Calculated properties

Formula; Symmetry; System; Theory; Remark; Result
InGaZnO4 (amorphous, 6.9 surface OH per nm²); -; "surface Zn atom (bonded to 4 O; 2.6 Å below the adsorbate-free surface's top heavy atom) beside intact adsorbed (3-dimethylaminopropyl)dimethylindium, adsorbed at a surface density of 0.86 × 10¹⁴ per cm²"; r2SCAN on r2SCAN+rVV10 geometries; "one small patch, and a learned potential made the glass; the surface is metastable, as it has a lower form; partly dissociated, with a bond stretched by over 18%; a bond of the surface opens"; "Bader charge of Zn (ground state) 1.30 e; Bader charge of Zn (with the core hole, counting its charge) 1.90 e"
SiO2 (amorphous, 4.1 surface OH per nm²); -; Zn atom (bonded to 3 O of the surface) of the adsorbed product of the step O-H* + O-ZnMe* → (O)2Zn* + CH4 (earlier: ZnMe2 binds at O-H and loses Me as CH4), adsorbed at a surface density of 0.69 × 10¹⁴ per cm²; r2SCAN on r2SCAN+rVV10 geometries; "one small patch, and a learned potential made the glass; the surface is metastable, as it has a lower form; the product may have lower forms"; "Bader charge of Zn (ground state) 1.32 e; Bader charge of Zn (with the core hole, counting its charge) 1.95 e; adsorbate's gain of Bader electrons with the core hole (which overstates the charge transfer) 0.37"
zinc-blende gallium monoarsenide; #216; complex of a gallium antisite on the arsenic site and substitutional zinc on the gallium site, charge -1, atom: Zn with 3 As at 2.39 Å and 1 Ga at 3.07 Å, part of the defect; r²SCAN; -; Bader charge of Zn (ground state) 0.49 e
zinc-blende ZnSe; F-43m; Cl on Se's site, charge +1; r²SCAN; -; "Bader charge of Zn (mean over 4 atoms 2.6 Å from the defect's centre) 0.84 e; Bader charge of Se (mean over 11 atoms 4.0 Å from the defect's centre) -0.79 e"
hydroxylated wurtzite ZnO(0001) with a bridging OH density of 5.6 × 10¹⁴ cm⁻²; -; "surface Zn atom (bonded to 4 O; 1.3 Å below the adsorbate-free surface's top heavy atom) beside intact adsorbed trisilylamine, adsorbed at a surface density of 0.92 × 10¹⁴ per cm²"; r2SCAN on r2SCAN+rVV10 geometries; "the slab has an unscreened polarization field; at best metastable, as a reacted form is lower; a bond of the surface opens"; "Bader charge of Zn (ground state) 1.29 e; Bader charge of Zn (with the core hole, counting its charge) 1.88 e"
Zn interstitial in a-HfO2; -; in charge state +2, mean value across supercells; r²SCAN; a learned potential made the glass; "Bader charge of Zn (at the transition state of migration) 1.28 e; net spin moment (at the transition state of migration) 0.0 μB; distance from Zn to its nearest atom (at the transition state of migration) 1.84 Å; strain energy of the glass (at the transition state of migration) 3.47 eV"
zinc-blende ZnS; -; sulfur antisite on the zinc site, charge state 0; r²SCAN; -; "Bader charge of Zn (one atom 3.8 Å from the defect's centre) 0.94 e; Bader charge of Zn (mean over 3 atoms 3.9 Å from the defect's centre) 0.94 e; Bader charge of Zn (one atom 4.1 Å from the defect's centre) 0.94 e; Bader charge of Zn (one atom 4.4 Å from the defect's centre) 0.93 e; Bader charge of Zn (mean over 2 atoms 4.5 Å from the defect's centre) 0.93 e"
RhSi; Pnma; Zn migration by the interstitial mechanism, axes b < a < c; r²SCAN; -; "Bader charge of Zn (in the lowest state) 0.07 e; magnetic moment of Zn (in the lowest state) 0 μB; relaxation volume (in the lowest state) 15.5 Å³; shortest Zn-Si distance (in the lowest state) 2.22 Å; shortest Zn-Rh distance (in the lowest state) 2.43 Å"
Mo2C; Pbcn; Zn migration by the vacancy mechanism, on Mo's site, paired with a vacancy of Mo, axes a < c < b; r²SCAN; -; "Bader charge of Zn (at the transition state) 0.57 e; magnetic moment of Zn (at the transition state) 0 μB; relaxation volume (at the transition state) -8.4 Å³; shortest Zn-C distance (at the transition state) 2.14 Å; shortest Zn-Mo distance (at the transition state) 2.74 Å"
IrO2; P42/mnm; Zn migration by the interstitial mechanism; r²SCAN; a structure wasn't relaxed in its final electronic state; "Bader charge of Zn (in the lowest state) 1.27 e; magnetic moment of Zn (in the lowest state) 0 μB; relaxation volume (in the lowest state) 11.5 Å³; shortest Zn-O distance (in the lowest state) 1.95 Å; shortest Zn-Ir distance (in the lowest state) 2.51 Å"
niobium trialuminide; #139; substitutional zinc on the niobium site; r²SCAN; -; "Bader charge of Zn -0.49 e; magnetic moment of Zn 0 μB; relaxation volume 1.9 Å³; shortest Zn-Al distance 2.71 Å"